Computed values

* MgPd2Zn (space group P4/mmm), (110) surface, 4.2 Å film: r2SCAN E_surf 1.34 J m-2
* ordered In0.4Al0.6P0.8Sb0.2(11-20) (space group R3m, #160), 8.2 Å film: PBEsol E_surf 0.68 J m-2
* MgZn2Se2Te (space group Cm), (010) surface, 4.2 Å film: MACE-MPA-0 (machine-learned potential) E_surf 0.24 J m-2
* CHfN2Nb2(110) (space group I4mm, #107), 11.1 Å film: PBEsol E_surf 1.59 J m-2
* MgZnTe2 (space group Pna21), (010) surface, 13.3 Å film: r²SCAN+D3(BJ)-ATM E_surf 0.39 J m-2
* GeSiC (space group I41md), (110) surface, 14.2 Å film: LDA (remark: doubtful: it includes the strain energy of another functional's geometry) E_surf 1.61 J m-2
* HfO2(100) (space group Pmn21, #31), 8.5 Å film: PBEsol E_surf 1.94 J m-2
* Co5Ga6Ni(010) (space group Cmmm, #65), 6.0 Å film: SOGGA (remark: doubtful: it includes the strain energy of another functional's geometry) E_surf 1.83 J m-2
* ilmenite-type O3SiZn(11-20), 9.5 Å film: HSE06 E_surf 1.17 J m-2
* Ge2LaNi(001) (space group Pnma, #62), 15.7 Å film: HSE06 (remark: doubtful: it includes the strain energy of another functional's geometry) E_surf 1.24 J m-2
* chalcopyrite AgInSe2(110) (space group I-42d, #122), 8.6 Å film: PET-OMat-S+D3(BJ) (machine-learned potential) E_surf 0.46 J m-2
* AgCuMg(100) (space group P4/nmm, #129), 7.6 Å film: r²SCAN+SOC E_surf 1.23 J m-2